First-principles data

- low-density a-InGaZnO4 model with ρ = 5.53 g·cm⁻³, Zn atom (bonded to 4 O at 1.89 to 2.31 Å), defect-free quenched configuration #4: r2SCAN with semicore states (remark: such values missed their lab check; a learned potential made the glass) zinc-67 quadrupolar coupling C_Q 38.5 MHz